Formula; Symmetry; lab value; Functional; Result
SnSr₂BaCl₈; Pmmm, No. 47; -; r2SCAN+rVV10 shifted to the HSE06 gap; "na(589 nm) 1.88; real part of the refractive index for E ∥ b at 589 nm 1.89; refractive index along the c axis at 589 nm 1.89"
SmNdTl₂S₄; P2/m, No. 10; -; r2SCAN+rVV10 shifted to the HSE06 gap; "real part of the refractive index for E ∥ b at 589 nm 2.75; na(589 nm) 2.75; RI (λ = 589 nm, ⊥ ab plane) 2.80"
orthorhombic SmF₃; -; SmF3 (phase not stated): refractive index = 1.595 (at 589 nm), refractive index = 1.595 (at 589 nm, only one index listed); r2SCAN shifted to the HSE06 gap; "na(589 nm) 1.61; real part of the refractive index for E ∥ b at 589 nm 1.60; refractive index along the c axis at 589 nm 1.58"
Bi₃LaO₄Br₄; Amm2, No. 38; -; r2SCAN+rVV10 shifted to the HSE06 gap; "na(589 nm) 2.50; real part of the refractive index for E ∥ b at 589 nm 2.50; refractive index along the c axis at 589 nm 2.32"
C₂H₈N₁₀O₄; P2₁/c, No. 14; -; r2SCAN+rVV10 shifted to the HSE06 gap; "real part of the refractive index for E ∥ b at 589 nm 1.67; 589 nm refractive index along an indicatrix axis inclined at 21° to a 1.84; principal index of refraction at λ = 589 nm with vibration direction 15° from c 1.95"
KNa2MnBr6; P1; -; r2SCAN+U+rVV10 shifted to the HSE06 gap; "refractive index at 589 nm in a direction 34° from the b axis 1.45; 589 nm refractive index along an indicatrix axis inclined at 53° to a 1.71; 589 nm refractive index along an indicatrix axis inclined at 46° to a 2.01"
CoCaSrO₄; P1̄, No. 2; -; r2SCAN+U shifted to the HSE06 gap; "refractive index at 589 nm in a direction 13° from the b axis 1.99; principal index of refraction at λ = 589 nm with vibration direction 18° from c 2.07; 589 nm refractive index along an indicatrix axis inclined at 35° to a 2.12"
BaTm2ZnO5; Pnma; -; r2SCAN shifted to the HSE06 gap; "na(589 nm) 2.02; real part of the refractive index for E ∥ b at 589 nm 2.00; refractive index along the c axis at 589 nm 2.00"
PuIn₂TlI₆; R3, No. 146; -; r2SCAN+rVV10 shifted to the HSE06 gap; "refractive index at 589 nm (E ⊥ c) 2.39; refractive index along the c axis at 589 nm 2.26"
BiTlRa; P3m1, No. 156; -; r2SCAN+rVV10 shifted to the HSE06 gap; "refractive index at 589 nm (E ⊥ c) 4.43; refractive index along the c axis at 589 nm 4.12"
NpRb₃Se₄; P2/c, No. 13; -; r2SCAN+rVV10 shifted to the HSE06 gap; "principal index of refraction at λ = 589 nm with vibration direction 9° from c 1.70; real part of the refractive index for E ∥ b at 589 nm 1.79; refractive index at 589 nm for light polarized almost perpendicular to the bc plane 2.30"
PaCa₂Na₃Te₆; C2/m, No. 12; -; r2SCAN+rVV10 shifted to the HSE06 gap; "RI (λ = 589 nm, ⊥ ab plane) 2.70; real part of the refractive index for E ∥ b at 589 nm 2.82; na(589 nm) 2.83"